Calculated properties

* CuAg₃Zn₂Si₂Te₈ [C2, #5]: SevenNet-l3i5 (machine-learned potential) isotropic shear modulus μ (Hill approximation) 14.19 GPa, Young's modulus E in the Hill approximation 37.99 GPa, highest phonon frequency at q = 0 for the cell used in the calculation 318.7 cm-1, formation energy referenced to the I4̄2m phases of Cu₂ZnSiTe₄ and Ag₂ZnSiTe₄ 4.952 meV per atom, νH 0.338, aggregate compressional wave velocity VP 3.235 km/s
* Ca₂Pt₄Zn₃Ga [P4̄m2, #115], point defect V_Zn⁰ (4-fold site), 30-atom cell: HSE12s density of states within about 0.4 eV of the Fermi energy 0.266 states/eV per atom
* C15 TaV₂, point defect Sc_Ta, 1 in 8: PBEsol energy of substitution 1.5 eV
* L12 TiAl₃ [Pm3̄m, #221], point defect Ga_Al, 1 in 48: r2SCAN energy of substitution 0.1 eV
* ordered ZrAgSi₁.₂₅Ge₀.₇₅ [I4̄2m, #121]: r2SCAN crystal density 6.879 g/cm3, avg. NN distance rNN 2.708 Å, a-axis lattice constant 5.403 Å, cell parameter along the c axis 19.10 Å, Ge–neighbour distance averaged over the 8 closest atoms 2.794 Å, Si–neighbour distance averaged over the 8 closest atoms 2.748 Å
* Sc₆PtTe₂ [P31m, #157]: optB88-vdW density of states within about 0.4 eV of the Fermi energy 1.120 states/eV per atom
* Hf₂Ge [I4/mcm, #140], point defect Re_Hf, 1 in 16: r2SCAN density of states within about 0.4 eV of the Fermi energy 0.407 states/eV per atom
* Mg2Ga [P-62m], (10-10) surface, 18.7 Å film: vdW-DF2 (remark: doubtful: it includes the strain energy of another functional's geometry) surface formation energy 0.5 J m⁻²
* Na₂TiF₆ [P3̄1m, #162]: HSE06 optical absorption threshold at 10 per micron 7.197 eV, reflectance R at λ = 589 nm 3.274 %, RI at 589 nm 1.442, extinction coefficient k at 589 nm 0.000, RI at 193 nm 1.683, extinction coefficient k at 193 nm 0.000 [measured: Na2TiF6 (hexagonal, P321): refractive index 1.412 (at 589 nm, along c)]
* Y₂NbVO₈ [I4̄m2, #119]: r2SCAN atomic volume 14 A^3/atom
* Cs₅Nb₂S₄Cl₉ [Immm, #71], point defect Zr_Nb, 1 in 4: r2SCAN calculated widest band gap in the vicinity of the Fermi level 1.111 eV, calculated energy gap between occupied and unoccupied states 1.111 eV
* Pd₂CuAl₄ [P4/mmm, #123], point defect Ge_Al, 1 in 16: r2SCAN+SOC density of states within about 0.4 eV of the Fermi energy 0.276 states/eV per atom